{"formula": "Sc₂MnCo₃", "sg": "R-3m, #166", "xc": "r²SCAN", "maximum local magnetic moment [μ_B]": 3.18, "saturation magnetization [T]": 0.86, "absolute DOS spin polarization at EF [%]": 39, "energy of the lowest non-ferromagnetic order relative to the ferromagnetic state [meV per magnetic atom]": 118}
{"formula": "CoV₃O₉", "sg": "C2/c, #15", "xc": "r2SCAN+U", "maximum local magnetic moment [μ_B]": 3.01, "saturation magnetization [T]": 0.00, "energy of the lowest non-ferromagnetic order relative to the ferromagnetic state [meV per magnetic atom]": -13}
{"formula": "FeCo₃Al₂", "sg": "P-3m1, #164", "xc": "r²SCAN", "maximum local magnetic moment [μ_B]": 2.90, "saturation magnetization [T]": 0.88, "absolute DOS spin polarization at EF [%]": 29, "energy of the lowest non-ferromagnetic order relative to the ferromagnetic state [meV per magnetic atom]": 59}
{"formula": "NbCo4In", "sg": "F-43m", "xc": "r²SCAN", "maximum local magnetic moment [μ_B]": 1.76, "saturation magnetization [T]": 0.89, "absolute DOS spin polarization at EF [%]": 88, "energy of the lowest non-ferromagnetic order relative to the ferromagnetic state [meV per magnetic atom]": 15.4}
{"formula": "Y₉Co₈Ga₇", "sg": "Pm, #6", "xc": "r²SCAN", "maximum local magnetic moment [μ_B]": 1.55, "saturation magnetization [T]": 0.01, "absolute DOS spin polarization at EF [%]": 2}
{"formula": "FeInV₂O₈", "sg": "C2/m, #12", "xc": "r2SCAN+U", "maximum local magnetic moment [μ_B]": 4.01, "saturation magnetization [T]": 0.00, "energy of the lowest non-ferromagnetic order relative to the ferromagnetic state [meV per magnetic atom]": -4}
{"formula": "BiFeO₄", "sg": "I4₁md, #109", "xc": "r2SCAN+U+rVV10", "maximum local magnetic moment [μ_B]": 3.99, "saturation magnetization [T]": 0.00, "energy of the lowest non-ferromagnetic order relative to the ferromagnetic state [meV per magnetic atom]": -107}
{"formula": "CaV₃O₈", "sg": "C2/m, #12", "xc": "HSE06", "remark": "the magnetic order is undecided", "maximum local magnetic moment [μ_B]": 0.77, "saturation magnetization [T]": 0.07, "energy of the lowest non-ferromagnetic order relative to the ferromagnetic state [meV per magnetic atom]": 0.0}